Calculations on the reaction MoH2Cp2* → MoH2(Cp)* + (Cp)* on Si-terminated Mo5Si3(110) with rev-vdW-DF2 (remark: this method puts whole depositions too far uphill) yield a reaction energy (each species adsorbed separately) of -1.49 eV. With HSE06-D3(BJ)//r2SCAN+rVV10 with a ωB97M-V cluster correction, we obtain for the etch step (*Si)GeH3 + *Ge-H → *Si + *Ge + GeH4(g) (GeH4 leaving, with a neighbour's H; once the site has reacted with 2 H2) on Si0.5Ge0.5(100)-(2×1), with one H on each dimer atom (at the Ge that starts bonded to H at 1.53, H at 1.53, H at 1.54 and Si at 2.40 Å, whose 2.40 Å bond breaks, 1.22 nm² cell) (remark: r2SCAN+rVV10 missed its lab check on desorption; may include the relief of strain in an etched pit; one random arrangement of the alloy) a reaction energy (to the separated products) of 1.81 eV and a desorption energy of the gaseous product of 0.35 eV. Calculations on conversion of the ring species cyclo[CH(O)CHCH2CH2CHCH]* to cyclo[CH(O)CHCHCH2CHCH]* with release of H* onto Rh(100) with RPBE//rev-vdW-DF2 (remark: not checked against measurements) yield a reaction energy (each species adsorbed separately) of -0.37 eV. With rev-vdW-DF2//r2SCAN+rVV10, we obtain for the etch step (*Ge)GeH2F → *GeH + GeHF(g) (GeHF leaving) on Ge(111), with one H on each top Ge atom (1.25 nm² cell) (remark: r2SCAN+rVV10 missed its lab check on desorption) a reaction energy (to the separated products) of 1.52 eV. With RPBE//rev-vdW-DF2, we obtain for N2H4* dissociation to NH2NH* and H* on Ru(0001) with 1.9 preadsorbed methylcyclopentadienyl groups per nm² (1.59 nm² cell) (remark: not checked against measurements) a reaction energy (each species adsorbed separately) of -0.52 eV. With optB88-vdW//rev-vdW-DF2, we obtain for the splitting of an adsorbed C2H6 molecule into 2 CH3 adspecies on Pt(111) (remark: not checked against measurements) a reaction energy (each species adsorbed separately) of -0.04 eV. With rev-vdW-DF2, we obtain for the reaction Hf(CH3O)(MeCp)2(NH2)* → Hf(MeCp)2(NH2)* + CH3O* on Hf/N-terminated HfN(100) (remark: this method puts whole depositions too far uphill) a reaction energy (each species adsorbed separately) of 0.40 eV. Calculations on the reaction AlH(N(CH3)3)* → AlH* + N(CH3)3* on Al/Cu-terminated η2-CuAl(001) (axes b < c < a) with rev-vdW-DF2 (remark: this method puts whole depositions too far uphill) yield a reaction energy (each species adsorbed separately) of -0.16 eV.